DFT results

r2SCAN run on La2ReO5 (space group I4/m) finished: relative coherence contribution to the lattice thermal conductivity at 300 K (r2SCAN) = 7 %, max/min LTC anisotropy at 300 K (DFT-r2SCAN + BTE) = 1.02, lowest directional κL at 300 K (r2SCAN, phonon BTE) = 6.07 W/(m K), r2SCAN average phonon linewidth-to-frequency ratio at 300 K = 2.7 %, largest principal value of the r2SCAN BTE lattice thermal conductivity tensor at 300 K = 6.21 W/(m K), Λ50 at 300 K (phonon BTE, r2SCAN) = 76.0 nm
r2SCAN run on La6MoO12 (space group R-3), temperature: 300 finished: relative coherence contribution to the lattice thermal conductivity at 300 K (r2SCAN) = 15 %, four-phonon contribution to the total scattering rate of heat-carrying phonons at 300 K (BTE, r2SCAN) = 5 %